First-principles data

Crystal	Space group	Method	Elastic shear modulus [GPa]	Modulus of elasticity in tension [GPa]
TaZrCaNaO6	P2_1, No. 4	DFT-r2SCAN	92	229
YZr3N4	Pm-3m	DFT-r2SCAN	161	395